Simulation summary

| Crystal | Space group | System | Functional | Remark | m<sub>e</sub>* [m0] | experiment |
|---|---|---|---|---|---|---|
| Ta3NbRu4Sb4 | P-43m | - | GGA-PBEsol | - | 0.30 | - |
| ceria (CeO2) | Fm-3m | +0.75% biaxial strain in the (001) plane | r²SCAN | doubtful | 3.35 | - |
| 6H-SiC | - | +3% uniaxial strain along [0001], other dimensions held | PBE+D3(BJ) | - | 0.67 | unstrained SiC (6H, P63mc): electron mass = 0.69 m_e |
| InAlP<sub>2</sub> | P3m1 | - | GGA-PBE | doubtful | 0.14 | - |
| Rb<sub>3</sub>LiI<sub>4</sub> | Pm-3m | - | LDA | - | 0.37 | - |
| CaTa<sub>2</sub>O<sub>6</sub> | P-31m | - | GGA-PBEsol | - | 1.32 | - |
| CaMg<sub>2</sub>N<sub>2</sub> | P-3m1 | - | r²SCAN | - | 0.25 | - |
| SrMg2N2 | P-3m1 | - | PBE+D3 | - | 0.18 | - |
| Ba<sub>3</sub>MgS<sub>4</sub> | Pm-3m | - | GGA-PBEsol | - | 0.18 | - |
| Cd<sub>2</sub>SSe | P-4m2 | - | GGA-PBE | - | 0.08 | - |
| Li<sub>8</sub>I<sub>7</sub>Cl | Fm-3m | - | GGA-PBEsol | - | 0.40 | - |
| PbNb2O6 | P-31m | - | r²SCAN | - | 1.09 | - |